First-principles data

Compound & Space group & Theory & Remark & Result \\
\hline
lanthanum aluminum uranium oxide LaAlUO$_6$ & P$\bar{3}$1c & HSE & - & calculated E$_{gap}$ 3.7 eV \\
C$_{12}$H$_6$O$_2$Br$_4$ & C2 & r2SCAN+rVV10 & - & a-axis hole effective mass 0.96 m₀; hole effective mass along the b axis 2.3 m₀; out-of-plane hole effective mass (⊥ ab) 13 m₀ \\
Ca$_4$Cu$_2$Zn$_3$ intermetallic & C2/m & r²SCAN & metallic, and in good metals electrons carry most of the heat & K/G 2.09; speed of longitudinal sound waves 4.05 km/s; transverse wave speed c$_T$ 2.19 km/s; average elastic wave velocity v$_m$ 2.44 km/s; θ$_{Debye}$ 254 K; minimum lattice thermal conductivity 0.57 W/mK \\
Nb3Rh4Zn & Pmma & r²SCAN & - & formation energy per atom -0.5 eV atom⁻¹ \\